- a 5-atom Ni cluster on monolayer MoS2, lowest heaped or upright form: r2SCAN+rVV10 shortest Ni-Ni distance within the cluster 2.33 Å, shortest distance to a surface S atom 2.08 Å, net Bader charge on the cluster 1.33 e, net Hirshfeld spin moment on the cluster 0.5 μB, adhesion energy against the free cluster frozen in this shape (positive if bound) 9.42 eV
- La-doped zinc-blende AlN (25% of cations replaced), stress-free, one quasi-random Al36La12N48 cell: HSE06 on r2SCAN+rVV10 geometries (remark: this method missed its lab check) calculated band gap (counting any defect levels) 3.02 eV
- amorphous HfO2/amorphous SiO2 heterostructure, interface 2: r²SCAN (remark: one small model of the interface; the same calculation in HSE06 missed its lab check) valence band offset (VBM of amorphous HfO2 less that of amorphous SiO2) 0.39 eV, conduction band offset (CBM of amorphous SiO2 less that of amorphous HfO2) 1.53 eV
- decomposition of surface-bound CH2CCH to surface-bound CHCCH and hydrogen adatom on Ru(10-11): harmonic transition-state theory on optB88-vdW//rev-vdW-DF2 (remark: the same calculation in rev-vdW-DF2 missed its lab check on barriers) log10 of the forward rate constant in s⁻¹ (200 °C) 9.9, log10 of the forward rate constant in s⁻¹ (300 °C) 10.5, log10 of the forward rate constant in s⁻¹ (400 °C) 10.9, log10 of the backward rate constant in s⁻¹ (300 °C, per site at unit coverages) 6.4
- isolated neutral Na–Nb atom pair, lowest electronic state found, head-on collision, by centre-of-mass energy: scalar-relativistic CCSD(T) (remark: not checked against measurements) distance of closest approach (at 30 eV) 1.260 Å, distance of closest approach (at 100 eV) 0.948 Å, distance of closest approach (at 300 eV) 0.697 Å, distance of closest approach (at 1000 eV) 0.4867 Å, distance of closest approach (at 3000 eV) 0.3178 Å
- tantalum metal (Im-3m, No. 229), randomly placed interstitial O atoms, 6.0 per 100 lattice sites: PBEsol typical distance from O to the nearest O 4.12 Å, typical distance from O to the nearest Ta 2.01 Å, typical distance from Ta to the nearest Ta 2.78 Å
- indium gallium oxide (amorphous, 1 In per 1 Ga), In atom (neighbours O at 2.08, 2.13, 2.13, 2.17 and 2.26 Å; nearest metal Ga at 3.02 Å; 2.52 Å from the defect) at an O vacancy (charge +1; the missing O was bonded to 3 In and 1 Ga; nearest metals In at 2.1 Å, In at 2.2 Å, In at 2.5 Å, Ga at 3.2 Å and Ga at 3.2 Å): LAK on r2SCAN geometries (remark: a learned potential made the glass; this form is never the stable one in HSE06) net s spin on the atom (in its PAW sphere) 0.008 electrons, net p spin on the atom (in its PAW sphere) 0.003 electrons, net d spin on the atom (in its PAW sphere) 0.004 electrons
- monoclinic hafnia (P2_1/c, No. 14), Be_Hf: r²SCAN (remark: this charge state isn't settled) Bader charge of the Be atom (defect charge +2) 1.77 e, Bader charge of the Be atom (defect charge +1) 1.77 e, Bader charge of the Be atom (defect charge -2) 1.76 e